Simulation summary

compound  symmetry  system  functional  theoretical lowest direct band-gap energy E_dir [eV]
Cs2PbGeI6  P4/mmm, No. 123  under an applied pressure of 1.5 GPa  HSE06  1.167
Mg4TiSnO8  F-43m, No. 216  -  PBEsol  2.958